Compound & Symmetry & Case & Functional & Remark & Result \\
\hline
Al$_{2}$B$_{2}$N$_{3}$As(010) surface & #8 & 4.0 Å film & optB88-vdW & doubtful: it includes the strain energy of another functional's geometry & surface energy 1.1 J/m2 \\
MgScS2 & R-3m & - & r²SCAN & - & density of states within about 0.4 eV of the Fermi level 0.433 states/eV per atom \\
WSe$_{2}$ & #187 & - & r²SCAN+rVV10 & - & lattice constant a 3.303 Å; lattice constant c 26.51 Å \\
kesterite-type CZGS & - & palladium incorporated on the copper sublattice (site 1 of 2), 1/8 substitution & optB86b-vdW & doubtful & net spin moment of the cell 0.334 μB; largest spin moment on one atom 0.133 μB \\
ZrNb$_{2}$N(100) surface & #129 & 8.2 Å film & r²SCAN+SOC & - & surface energy 2.4 J/m2 \\
Ti3Rh & Cmcm & (001) surface, 8.8 Å film & HSE & - & work function 4.3 eV \\
Fe$_{2}$Ge & - & (10$\bar{1}$0) surface slab, about 11 Å thick & r²SCAN & - & density of states within about 0.2 eV of the Fermi level 0.605 states/eV per atom; spin polarisation near the Fermi level -48.61 %; largest spin moment on one atom 2.788 μB \\
Sc$_{2}$HfGe$_{2}$(100) surface & #127 & 14.2 Å film & GGA-PBEsol & - & work function 3.6 eV \\
BaNiSnGe2 & I4mm & - & GGA-PBEsol & - & energy of formation -0.5 eV/atom \\
Zr$_{2}$NbCN$_{2}$ & #139 & - & r²SCAN & - & lattice constant a 3.209 Å; lattice constant c 13.81 Å; density 7.365 g/cm³; mean distance to the nearest neighbour 2.250 Å; shortest distance between two atoms 2.229 Å \\
NbSe$_{4}$(100) surface & #124 & 17.6 Å film & HSE & doubtful: it includes the strain energy of another functional's geometry & surface energy 0.1 J/m2 \\
Ga$_{2}$AlSb$_{3}$ & #25 & Mg atom occupying a Ga lattice site (Mg$_{\mathrm{Ga}}$) (site 2 of 3), 12.5% Mg & r²SCAN & - & lattice constant a 4.362 Å; lattice constant b 13.01 Å; lattice constant c 6.219 Å; mean distance from the doped site to its 4 nearest neighbours 2.753 Å; change in volume per atom 1.246 % \\